Within DD-PBE0 on HSE06 geometries, a Mn–H defect pair (Mn<sub>Ga</sub>–H<sub>i</sub>) in hexagonal gallium nitride (charge +1, spin 2, about Cs symmetry, nucleus: Ga with 4 N at 1.93 to 1.95 Å, 3.32 Å from the atom with the most spin, mean of 2 alike) (remark: the isotropic part lacks core polarization) is found to have an isotropic hyperfine parameter a(⁶⁹Ga) of 18.6 MHz and an anisotropic part (A∥ − a<sub>iso</sub>)/2 of the ⁶⁹Ga hyperfine interaction of 1.29 MHz.

Within DD-PBE0 on HSE06 geometries, substitutional Mo on the Ga site (Mo<sub>Ga</sub>) in β-gallium oxide (charge +2, spin 1/2, on the Ga site with 6 O at a mean 2.00 Å, about Cs symmetry, nucleus: Ga with 4 O at 1.81 to 1.89 Å, 3.37 Å from the atom with the most spin, mean of 2 alike) (remark: the isotropic part lacks core polarization) is found to have an isotropic hyperfine parameter a(⁶⁹Ga) of 65.7 MHz and an anisotropic part (A∥ − a<sub>iso</sub>)/2 of the ⁶⁹Ga hyperfine interaction of 3.73 MHz.

Within r2SCAN on HSE06 geometries, a Ga–S defect pair (Ga<sub>As</sub>–S<sub>As</sub>) in zinc-blende gallium arsenide (charge +1, spin 1, about Cs symmetry, nucleus: Ga with 3 As at 2.43 to 2.47 Å and 1 Ga at 2.52 Å, 2.52 Å from the atom with the most spin, mean of 2 alike) (remark: the ground state is unsure; the isotropic part lacks core polarization; in a test radical the isotropic part was over 25% off the all-electron value) is found to have an isotropic hyperfine parameter a(⁶⁹Ga) of 118 MHz and an anisotropic part (A∥ − a<sub>iso</sub>)/2 of the ⁶⁹Ga hyperfine interaction of 28.7 MHz.